DFT results

| Compound | System | Functional | Remark | Result |
|---|---|---|---|---|
| atomic Br adsorbed on fluorinated α-Al2O3(0001), with 15.3 bridging F per nm² | adsorbate density 0.73 nm^-2 | r2SCAN+rVV10 | - | deformation energy of the surface 0.00 eV; interaction energy of the deformed adsorbate and surface -0.16 eV; nonlocal dispersion term of the adsorption energy -0.10 eV; zero-point energy change on adsorption 0.00 eV |
| SiH3(NMe2) adsorbed on hydroxylated anatase TiO2(001), with 4.7 terminal OH per nm² | associative (non-dissociative) adsorption at 0.78 nm⁻² | r2SCAN+rVV10 | the real surface's reconstruction is left out | deformation energy of the surface 1.45 eV; deformation energy of the adsorbate 2.34 eV; interaction energy of the deformed adsorbate and surface -4.84 eV; nonlocal dispersion term of the adsorption energy -0.51 eV |
| Si(nPr)(OMe)3 adsorbed on β-Si3N4(0001) with 6.0 F and 6.0 NH per nm² | associative (non-dissociative) adsorption at 0.67 nm⁻² | r2SCAN+rVV10 | - | deformation energy of the surface 0.03 eV; deformation energy of the adsorbate 0.06 eV; interaction energy of the deformed adsorbate and surface -0.92 eV; nonlocal dispersion term of the adsorption energy -0.50 eV |
| HNEt2 adsorbed on α-quartz SiO2(0001) with 9.7 geminal silanols per nm² | associative (non-dissociative) adsorption at 0.70 nm⁻² | r2SCAN+rVV10 | at best metastable, as a reacted form is lower in r2SCAN+rVV10 | deformation energy of the surface 0.58 eV; deformation energy of the adsorbate 0.06 eV; interaction energy of the deformed adsorbate and surface -1.47 eV; nonlocal dispersion term of the adsorption energy -0.31 eV |
| XeF₂ on OH/H-terminated Si(100)-(2×1), one of each per dimer, with the OH groups all on one side of the dimer row | associative (non-dissociative) adsorption at 0.85 nm⁻² | r2SCAN+rVV10 | at best metastable, as a reacted form is lower in r2SCAN+rVV10 | deformation energy of the surface 0.04 eV; deformation energy of the adsorbate 0.02 eV; interaction energy of the deformed adsorbate and surface -0.52 eV; nonlocal dispersion term of the adsorption energy -0.19 eV; zero-point energy change on adsorption 0.02 eV; highest harmonic wavenumber of the adsorbate 528 cm-1 |
| SiMe3(OMe) adsorbed on bare α-MoO3(010) | coverage 0.77 per nm², intact | r2SCAN+rVV10 | at best metastable, as a reacted form is lower in r2SCAN+rVV10 | deformation energy of the surface 0.03 eV; deformation energy of the adsorbate 0.01 eV; interaction energy of the deformed adsorbate and surface -0.40 eV; nonlocal dispersion term of the adsorption energy -0.30 eV |
| SiMe3F adsorbed on a free monolayer of MoS2 | coverage 0.72 per nm², intact | r2SCAN+rVV10 | - | deformation energy of the surface 0.00 eV; deformation energy of the adsorbate 0.00 eV; interaction energy of the deformed adsorbate and surface -0.33 eV; nonlocal dispersion term of the adsorption energy -0.26 eV |
| clean amorphous InGaZnO₄ with adsorbed MoO₂Cl₂ | associative (non-dissociative) adsorption at 0.86 nm⁻² | r2SCAN+rVV10 | partly dissociated, with a bond stretched by over 18%; one small patch, and a learned potential made the glass; at best metastable, as a reacted form is lower in r2SCAN+rVV10 | deformation energy of the surface 1.26 eV; deformation energy of the adsorbate 2.86 eV; interaction energy of the deformed adsorbate and surface -7.19 eV; nonlocal dispersion term of the adsorption energy -0.53 eV; zero-point energy change on adsorption 0.04 eV; highest harmonic wavenumber of the adsorbate 1032 cm-1 |
| RuCp2 adsorbed on bare NiSi(010), in the setting Pnma, whose b is the shortest axis | associative (non-dissociative) adsorption at 0.89 nm⁻² | r2SCAN+rVV10 | the thin slab distorts; the surface is metastable, as it has a lower form; at best metastable, as a reacted form is lower in r2SCAN+rVV10 | deformation energy of the surface 0.01 eV; deformation energy of the adsorbate 0.06 eV; interaction energy of the deformed adsorbate and surface -0.87 eV; nonlocal dispersion term of the adsorption energy -0.58 eV |
| HCl adsorbed on hydroxylated monoclinic HfO2(-111), with 2.3 terminal OH, 2.3 bridging OH and 2.3 H2O per nm² | coverage 0.76 per nm², intact | r2SCAN+rVV10 | at best metastable, as a reacted form is lower in r2SCAN+rVV10 | deformation energy of the surface 0.20 eV; deformation energy of the adsorbate 0.06 eV; interaction energy of the deformed adsorbate and surface -0.72 eV; nonlocal dispersion term of the adsorption energy -0.14 eV; zero-point energy change on adsorption 0.05 eV; highest harmonic wavenumber of the adsorbate 2149 cm-1 |
| CF2 adsorbed on bare Cu(100) | coverage 0.99 per nm², intact | r2SCAN+rVV10 | - | deformation energy of the surface 0.08 eV; deformation energy of the adsorbate 0.07 eV; interaction energy of the deformed adsorbate and surface -2.06 eV; nonlocal dispersion term of the adsorption energy -0.20 eV; zero-point energy change on adsorption 0.05 eV; highest harmonic wavenumber of the adsorbate 1052 cm-1 |
| Sn(NMe2)4 adsorbed on fluorinated wurtzite ZnO(10-10), with 11.9 F per nm² | coverage 0.75 per nm², intact | r2SCAN+rVV10 | the surface is metastable, as it has a lower form; a bond of the surface opens | deformation energy of the surface 1.69 eV; deformation energy of the adsorbate 0.70 eV; interaction energy of the deformed adsorbate and surface -5.09 eV; nonlocal dispersion term of the adsorption energy -0.81 eV |
| benzotriazole adsorbed on bare TiN(100) | associative (non-dissociative) adsorption at 0.86 nm⁻² | r2SCAN+rVV10 | the program warned about an electronic state | deformation energy of the surface 0.47 eV; deformation energy of the adsorbate 0.10 eV; interaction energy of the deformed adsorbate and surface -2.19 eV; nonlocal dispersion term of the adsorption energy -0.39 eV |
| (2,4-dimethylpentadienyl)(ethylcyclopentadienyl)ruthenium adsorbed on bare Cu2O(111) | associative (non-dissociative) adsorption at 0.81 nm⁻² | r2SCAN+rVV10 | the surface is metastable, as it has a lower form | deformation energy of the surface 0.73 eV; deformation energy of the adsorbate 0.48 eV; interaction energy of the deformed adsorbate and surface -2.93 eV; nonlocal dispersion term of the adsorption energy -0.86 eV |
| atomic H adsorbed on bare Si0.5Ge0.5(100), with buckled dimers (p(2×2)) | adsorbate density 0.82 nm^-2 | r2SCAN+rVV10 | one random arrangement of the alloy | deformation energy of the surface 0.64 eV; interaction energy of the deformed adsorbate and surface -3.74 eV; nonlocal dispersion term of the adsorption energy -0.02 eV; zero-point energy change on adsorption 0.20 eV; highest harmonic wavenumber of the adsorbate 2119 cm-1 |
| RuCp2 adsorbed on fluorinated bixbyite Y2O3(111), with 3.1 bridging F per nm² | coverage 0.52 per nm², intact | r2SCAN+rVV10 | - | deformation energy of the surface 0.10 eV; deformation energy of the adsorbate 0.02 eV; interaction energy of the deformed adsorbate and surface -1.29 eV; nonlocal dispersion term of the adsorption energy -0.47 eV |
| Zr(NMe2)4 adsorbed on bare NiAl(110) | coverage 1.08 per nm², intact | r2SCAN+rVV10 | - | deformation energy of the surface 0.53 eV; deformation energy of the adsorbate 2.90 eV; interaction energy of the deformed adsorbate and surface -5.94 eV; nonlocal dispersion term of the adsorption energy -1.08 eV |
| SiH2(NHtBu)2 adsorbed on bare cubic TaN(100), distorted | coverage 0.65 per nm², intact | r2SCAN+rVV10 | the thin slab distorts; the surface is metastable, as it has a lower form | deformation energy of the surface 0.40 eV; deformation energy of the adsorbate 2.69 eV; interaction energy of the deformed adsorbate and surface -6.13 eV; nonlocal dispersion term of the adsorption energy -1.05 eV |
| SnCl4 adsorbed on bare Ir(111) | coverage 0.98 per nm², intact | r2SCAN+rVV10 | partly dissociated, with a bond stretched by over 18%; at best metastable, as a reacted form is lower in r2SCAN+rVV10 | deformation energy of the surface 0.21 eV; deformation energy of the adsorbate 5.83 eV; interaction energy of the deformed adsorbate and surface -9.24 eV; nonlocal dispersion term of the adsorption energy -0.91 eV; zero-point energy change on adsorption 0.00 eV; highest harmonic wavenumber of the adsorbate 281 cm-1 |
| HNMe2 adsorbed on bare rutile SnO2(110) | coverage 0.78 per nm², intact | r2SCAN+rVV10 | - | deformation energy of the surface 0.33 eV; deformation energy of the adsorbate 0.08 eV; interaction energy of the deformed adsorbate and surface -2.80 eV; nonlocal dispersion term of the adsorption energy -0.36 eV |
| atomic H adsorbed on 4H-SiC(0001), with one OH on each top Si atom | adsorbate density 1.02 nm^-2 | r2SCAN+rVV10 | an idealized termination | deformation energy of the surface 0.00 eV; interaction energy of the deformed adsorbate and surface -0.06 eV; nonlocal dispersion term of the adsorption energy -0.03 eV; zero-point energy change on adsorption 0.03 eV; highest harmonic wavenumber of the adsorbate 212 cm-1 |